[GGA-PBEsol] Na₆TlBi (No. 166), neutral bismuth-site vacancy (V_Bi), 32-atom cell, from the pure elements: formation enthalpy = 1.77 eV
[MACE-MPA-0 (machine-learned potential)] GeSi₅ (No. 8), neutral germanium-on-silicon antisite (Ge_Si) (site 5 of 10), 36-atom cell, Ge-rich: formation enthalpy = 0.14 eV
[GGA-PBE] GeSiCSn (No. 6), neutral silicon-site vacancy (V_Si) (next to 4 Ge), 24-atom cell, from the pure elements: formation enthalpy = 0.34 eV
[MACE-MPA-0 (machine-learned potential)] Sr₂HfSnO₆ (No. 12), neutral strontium-site vacancy (V_Sr), 30-atom cell, from the pure elements: formation enthalpy = 7.88 eV
[r²SCAN] Ga₅AlSb₆ (No. 156), neutral gallium-site vacancy (V_Ga) (site 1 of 5), 36-atom cell, from the pure elements: formation enthalpy = 2.37 eV
[PET-MAD-S 1.6 (machine-learned potential)] cooperite (platinum(II) sulfide), neutral sulfur-site vacancy (V_S), under -0.75% of biaxial strain in the (001) plane, 32-atom cell, S-rich: formation enthalpy = 4.38 eV
[PET-OMat-S (machine-learned potential)] ordered W₀.₇₅Mo₀.₂₅Ge₀.₂₅Si₁.₇₅ (No. 6), neutral silicon-site vacancy (V_Si) (site 2 of 7), 24-atom cell, from the pure elements: formation enthalpy = 2.19 eV
[r²SCAN] ordered Ga₀.₂₅Al₀.₇₅As₀.₅Sb₀.₂₅P₀.₂₅ (No. 6), neutral arsenic interstitial (Asᵢ), 32-atom cell, from the pure elements (remark: doubtful: it includes the strain energy of another functional's geometry): formation enthalpy = 2.95 eV